Calculated properties

Formula, Symmetry, Case, Theory, Remark, Result
MnW2Ti(110) surface, "F-43m, cubic", film thickness 10.8 Å, optB86b-vdW, doubtful: it includes the strain energy of another functional's geometry, γ_surf 3.21 J/m2
BiIn3Te2, "I4/mmm, tetragonal", "point defect Fe_In (next to 4 Bi and 2 Te), 1/15 substitution", HSE06, -, total spin moment per cell 3.519 μB; maximum spin magnetic moment on a single atom 3.453 μB
Ge3Bi2Te6, Cm, "Sb substituting for Te (site 4 of 6), 1 in 18", r²SCAN, -, average DOS within approximately ±0.4 eV of the Fermi level 0.173 states/eV per atom
Fr3Y2LuS6, C2/m, -, r²SCAN, -, bulk modulus K 46 GPa
ordered Cd0.875Hg0.125S, "P3m1, trigonal", "point defect Vac_S× (site 8 of 8), 48-site supercell, all Δμ = 0 relative to the elemental phases", r2SCAN+rVV10, -, formation energy 2.29 eV
LaH2I, R-3m, "sheet, 1 layer", optB88-vdW, -, electron affinity χ 3.82 eV
Sr2Cu6As5, I4/mmm, "(101) surface, 4.1 Å film", PBEsol, -, γ_surf 0.82 J/m2
Cd2Ba(110) surface, "Imma, orthorhombic", film thickness 11.0 Å, PBEsol, -, vacuum work function 2.97 eV
Al3In3As2Sb4, "Cm, monoclinic", "point defect Vac_Al× (next to 2 As and 2 Sb), 36-atom simulation cell", PBEsol, doubtful: it relaxed to a cell whose proportions differ from the given one's by over 8%, calculated energy gap between occupied and unoccupied states 0.000 eV
Y3Ir2Pd, Cmmm, "Co substituting for Ir, 25% Co", r²SCAN, -, lattice parameter along the a axis 4.879 Å; unit cell dimension b 14.60 Å; lattice constant c 3.436 Å; average distance from the dopant site to its 8 nearest neighbors 2.976 Å; ΔV/V (per-atom volumes) 0.144 %
Ni7Pt3(110) surface, "Pmm2, orthorhombic", film thickness 8.4 Å, LDA, -, magnetic moment per atom 0.59 Bohr magnetons per atom
Zn3CuAu2Sc3(10-10) surface, "P-62m, hexagonal", film thickness 12.2 Å, r2SCAN+SOC, -, average DOS within approximately ±0.2 eV of the Fermi level 0.701 states/eV per atom